Computed values

crystal; space group; system; method; E_surf [J m⁻²]
LaScIn; P4/nmm; (001) surface, 7.8 Å film; DFT-PBEsol; 0.60